Simulation summary

Calculations on the recoil ejection of S from the surface of molybdenum (110) (clean starting surface, added sulfur coverage 10.7 nm⁻²) (T = 0 K, cell area A = 0.84 nm², outward recoil ⊥ surface, outermost S bound to 3 substrate Mo atoms) with RPBE on r2SCAN geometries (remark: the same calculation in r2SCAN missed its lab check on differences between elements' cohesive energies) yield an unrelaxed binding energy of S (cost of removal as a neutral atom, all atoms fixed) of 4.65 eV.
With PBEsol on r2SCAN geometries, we obtain for the recoil ejection of SiH2 from the surface of Si(110), with one H on each top Si atom, then modified (added HCl: 0.8 per nm²) (kick along the outward normal to the group SiH2 as a whole, which has 2 Si-Si bonds to the surface and whose Si lies 1.36 Å below the highest atom, 1.25 nm² cell at 0 K) (remark: the same calculation in r2SCAN missed its lab check on differences between elements' cohesive energies) an energy to remove a neutral SiH₂ fragment to infinity without any relaxation of 5.30 eV.
With r2SCAN+rVV10 on r2SCAN geometries, we obtain for the recoil ejection of HfCl4 from the surface of initially bare amorphous HfO2, then modified (O replaced by 2 Cl: 2.5 per nm²) (kick along the outward normal to the group HfCl4 as a whole with ligands that it shared with its neighbours, which has 2 Hf-O and 4 Cl-Hf bonds to the surface and whose Hf lies 2.38 Å below the highest atom, 1.19 nm² cell at 0 K) (remark: not checked against measurements; a learned potential made the glass) an energy to remove a neutral HfCl₄ fragment to infinity without any relaxation of 14.83 eV.